formula  system  functional  molybdenum 4d content of the orbital containing the added electron in the relaxed negative ion [%]  fluorine 2p content of the orbital containing the added electron in the relaxed negative ion [%]  molybdenum 5s content of the orbital containing the added electron in the relaxed negative ion [%]  nitrogen 2p content of the orbital containing the added electron in the relaxed negative ion [%]  proportion of the added electron's orbital lying outside the occupied shells of the free atoms at the optimized anion geometry [%]  rms radius of the anion orbital holding the extra electron after geometry relaxation [Å]
gaseous Mo(NtBu)2F2  name: bis(tert-butylimido)difluoromolybdenum  ωB97M-V//ωB97X-D3(BJ)  64  12  8  7  5  1.5